DFT results

According to r²SCAN+rVV10, GaRh12Sb11Se12 [P3] has a density of 8.40 g cm⁻³, a decomposition energy ΔEd (compound minus competing phases) of 41 meV per atom, a cohesive energy (E_coh) of 4.39 eV atom⁻¹ and a N(EF) of 0.16 per eV per atom.
According to r2SCAN meta-GGA, vanadium iron boride (VFeB6) [Pmmn] has a density of 4.76 g cm⁻³, a decomposition energy ΔEd (compound minus competing phases) of 69 meV per atom, a cohesive energy (E_coh) of 6.10 eV atom⁻¹ and a N(EF) of 0.24 per eV per atom.
According to r2SCAN meta-GGA, Al12C3N8 [R3m] has a density of 3.17 g cm⁻³, a decomposition energy ΔEd (compound minus competing phases) of 57 meV per atom and a cohesive energy (E_coh) of 5.68 eV atom⁻¹.
According to r²SCAN+rVV10, tantalum selenide (TaSe3) [P21/m] has a density of 8.00 g cm⁻³, a decomposition energy ΔEd (compound minus competing phases) of 11 meV per atom, a cohesive energy (E_coh) of 4.86 eV atom⁻¹ and a N(EF) of 0.15 per eV per atom.
According to r2SCAN meta-GGA, Pa2AlC [P63/mmc] has a density of 10.54 g cm⁻³, a decomposition energy ΔEd (compound minus competing phases) of 192 meV per atom, a cohesive energy (E_coh) of 6.22 eV atom⁻¹ and a N(EF) of 1.47 per eV per atom.
At the r2SCAN meta-GGA level, Mg2TaN3 [P21/c] shows a density of 7.21 g cm⁻³, a decomposition energy ΔEd (compound minus competing phases) of -205 meV per atom and a cohesive energy (E_coh) of 5.61 eV atom⁻¹.
At the r²SCAN+rVV10 level, barium bismuth telluride (BaBi2Te4) [Pnma] shows a density of 6.87 g cm⁻³, a decomposition energy ΔEd (compound minus competing phases) of 5 meV per atom and a cohesive energy (E_coh) of 3.27 eV atom⁻¹.
At the r2SCAN meta-GGA level, Ba24O32PaTcZr2 [P4/mmm] shows a density of 5.66 g cm⁻³, a decomposition energy ΔEd (compound minus competing phases) of 73 meV per atom and a cohesive energy (E_coh) of 5.62 eV atom⁻¹.
At the DFT-LDA level, Al2As4CdIn2S4Zn3 [P1] shows a density of 4.79 g cm⁻³ and a decomposition energy ΔEd (compound minus competing phases) of 41 meV per atom.
At the r2SCAN meta-GGA level, As6O25Si5 [R3] shows a density of 3.43 g cm⁻³, a decomposition energy ΔEd (compound minus competing phases) of 38 meV per atom and a cohesive energy (E_coh) of 5.03 eV atom⁻¹.
Experiment gives NaNbO3 (lueshite, Pbcm) a density of 4.44 g/cm³. At the r2SCAN meta-GGA level, N-phase NaNbO3 shows a density of 4.55 g cm⁻³, a decomposition energy ΔEd (compound minus competing phases) of -51 meV per atom and a cohesive energy (E_coh) of 5.95 eV atom⁻¹.
At the r2SCAN meta-GGA level, Pa2GeO6 [P-1] shows a density of 7.79 g cm⁻³, a decomposition energy ΔEd (compound minus competing phases) of 105 meV per atom and a cohesive energy (E_coh) of 6.93 eV atom⁻¹.
At the r2SCAN meta-GGA level, strontium zirconium nitride (Sr2Zr5N8) [Cm] shows a density of 5.62 g cm⁻³ and a cohesive energy (E_coh) of 6.35 eV atom⁻¹.
According to r²SCAN+rVV10, calcium bismuth selenide (Ca2Bi12Se21) [R-3] has a density of 7.03 g cm⁻³, a decomposition energy ΔEd (compound minus competing phases) of 48 meV per atom, a cohesive energy (E_coh) of 3.22 eV atom⁻¹ and a N(EF) of 0.35 per eV per atom.
According to r2SCAN meta-GGA, B3GeNaO7 [Pna21] has a density of 2.80 g cm⁻³, a decomposition energy ΔEd (compound minus competing phases) of 25 meV per atom and a cohesive energy (E_coh) of 5.97 eV atom⁻¹.
At the r2SCAN meta-GGA level, Co3Ir8Ge4 [P4/mmm] shows a density of 16.00 g cm⁻³, a decomposition energy ΔEd (compound minus competing phases) of 87 meV per atom, a cohesive energy (E_coh) of 5.87 eV atom⁻¹ and a N(EF) of 0.17 per eV per atom.